Computed values

PRuS (No. 14), (001) facet, terminated by P over S, from the bulk band edges / DFT (r2SCAN) / VBM depth below vacuum 5.57 eV
NaMn(CN)3 (R-3), (01-12) surface, ending in Na (out of NaC) over N, C (out of NaC) and N, from the bulk band edges / DFT (r2SCAN) / VBM depth below vacuum 5.49 eV
Na2UTe2O10 (C2/m), (001) surface, ending in O over Te, from the bulk band edges / hybrid DFT (HSE06) / VBM depth below vacuum 7.55 eV
RuSi2 (Cmce), (001) surface, ending in half a plane of Si over 2 Ru, from the bulk band edges / hybrid DFT (HSE06) / VBM depth below vacuum 4.41 eV
B₄O₁₂Sc₃Y (No. 2), (1-12) facet, terminated by 3 O over O, from the bulk band edges / DFT (r2SCAN) / VBM depth below vacuum 7.27 eV
Ba2ReO5 (Pnma), (101) surface, ending in 2 O over Ba, from the bulk band edges / DFT (r2SCAN) / VBM depth below vacuum 2.28 eV
AlInS₅Sr₂ (No. 36), (010) facet, terminated by InS over S, from the bulk band edges / hybrid DFT (HSE06) / VBM depth below vacuum 6.62 eV
ZnAl2S4 (I-4), (110) surface, ending in half a plane of AlS2 over ZnAlS2, from the bulk band edges / hybrid DFT (HSE06) / VBM depth below vacuum 7.98 eV
F₆Li₂Sn (No. 136), (101) facet, terminated by F over Li, from the bulk band edges / DFT (r2SCAN) / VBM depth below vacuum 9.63 eV
AlCuMg₂Se₄ (No. 121), (110) facet, terminated by Mg₂Se₂ over CuAlSe₂, from the bulk band edges / DFT (r2SCAN) / VBM depth below vacuum 5.42 eV
BaF₆MgNi (No. 163), (10-10) facet, terminated by half a layer of Ba₂F₄ over MgNi, from the bulk band edges / hybrid DFT (HSE06) / VBM depth below vacuum 7.51 eV
MoMn2P12 (C2/c), (20-1) surface, ending in P over P, P and P, from the bulk band edges / DFT (r2SCAN) / VBM depth below vacuum 5.49 eV
F₅GaMg (No. 20), (010) facet, terminated by half a layer of F over Ga, from the bulk band edges / DFT (r2SCAN) / VBM depth below vacuum 12.29 eV
Ba3Mn2PtO9 (R-3m), (10-11) surface, ending in half a plane of BaO over Ba, from the bulk band edges / hybrid DFT (HSE06) / VBM depth below vacuum 4.98 eV
half-Heusler BiNiTm, (111) facet, terminated by Tm over Ni, from the bulk band edges / DFT (r2SCAN) (remark: 4f levels left out) / VBM depth below vacuum 3.16 eV
CdHg₂MgS₄ (No. 121), (110) facet, terminated by MgCdS₂ over Hg₂S₂, from the bulk band edges / r2SCAN+rVV10 / VBM depth below vacuum 5.99 eV
Ge2O3 (R-3), (0001) surface, ending in Ge over 3 O, from the bulk band edges / hybrid DFT (HSE06) / VBM depth below vacuum 5.96 eV
K4W2OCl10 (I4/mmm), (114) surface, ending in 2 Cl (out of OCl4) over Cl, WCl2, 4 K, WCl2, Cl and OCl4, from the bulk band edges / hybrid DFT (HSE06) / VBM depth below vacuum 5.63 eV
Mg2InSbN4 (Pmn21), (110) surface, ending in InN over MgN, from the bulk band edges / hybrid DFT (HSE06) / VBM depth below vacuum 5.62 eV
Cd₄Se₃Te (No. 215), (210) facet, terminated by Se (out of TeSe) over Cd, half a layer of Se and Cd, from the bulk band edges / hybrid DFT (HSE06) / VBM depth below vacuum 6.67 eV
4H-SiC (P63mc), (10-10) surface, ending in SiC over Si2C2, from the bulk band edges / DFT (r2SCAN) / VBM depth below vacuum 5.88 eV [observed: SiC (cubic, F-43m): ionisation energy 7 eV (photoemission threshold)]
AlCuSeTe (No. 9), (110) facet, terminated by Se over Al, Se and Al, from the bulk band edges / DFT (r2SCAN) / VBM depth below vacuum 5.21 eV
Ca₂MgMoO₆ (No. 14), (001) facet, terminated by Ca₂O₂ over 2 O, from the bulk band edges / DFT (r2SCAN) / VBM depth below vacuum 5.35 eV
B₂FeO₄ (No. 2), (001) facet, terminated by O over B, from the bulk band edges / hybrid DFT (HSE06) / VBM depth below vacuum 6.64 eV
Ba3Zr2TiO9 (P-3m1), (01-11) surface, ending in Ba3O3 over Zr2TiO6, from the bulk band edges / hybrid DFT (HSE06) / VBM depth below vacuum 4.35 eV
double perovskite O₆SbSr₂Y, (001) facet, terminated by O over 2 Sr, from the bulk band edges / DFT (r2SCAN) / VBM depth below vacuum 4.63 eV
CaCuF₄ (No. 140), (101) facet, terminated by F over Ca, from the bulk band edges / hybrid DFT (HSE06) / VBM depth below vacuum 8.10 eV
CuLa₂S₅Sb (No. 46), (100) facet, terminated by half a layer of S over LaCu, from the bulk band edges / DFT (r2SCAN) / VBM depth below vacuum 6.09 eV
O₈S₂Zr (No. 62), (001) facet, terminated by half a layer of O over O, SO₂, O, Zr, S, O, 2 O, 2 O, O, S, Zr, O, SO₂, O and 2 O, from the bulk band edges / hybrid DFT (HSE06) / VBM depth below vacuum 9.62 eV
Al₂Ca₂MgO₁₂Si₃ (No. 2), (100) facet, terminated by 2 O (out of Si₂O₄) over Si₂O₂ (out of Si₂O₄) and O, from the bulk band edges / DFT (r2SCAN) / VBM depth below vacuum 8.57 eV
O₁₂S₃ZnZr (No. 161), (11-20) facet, terminated by 4 O over S and S, from the bulk band edges / hybrid DFT (HSE06) / VBM depth below vacuum 10.74 eV
FeO₃Tm (No. 62), (100) facet, terminated by 2 O over Tm, from the bulk band edges / hybrid DFT (HSE06) (remark: 4f levels left out) / VBM depth below vacuum 6.91 eV